compound, functional, remark, result
hexagonal Ti2AlC(0001) deposited on tetragonal Ta3B2(100), r²SCAN+rVV10, -, work of separation 4.36 J/m²; shortest distance across 2.15 Å; contact potential 0.14 eV
P-6m2 LiPd(10-11) on P-3m1 SrMg2Sb2(0001), r²SCAN+rVV10, this method failed a lab check: work of separation, work of separation 1.41 J/m²
Pt2Si(101) (ThH2 structure)/Mo(110) interface, r²SCAN+rVV10, this method failed its lab check, work of separation 3.81 J/m²; work of adhesion (at most twice the metal's surface energy) 3.81 J/m²; contact angle 83 degrees
orthorhombic As2SO6(001) deposited on tetragonal SnO2(101), r²SCAN+rVV10, -, work of separation 0.71 J/m²; shortest distance across 1.93 Å; interface dipole 0.17 eV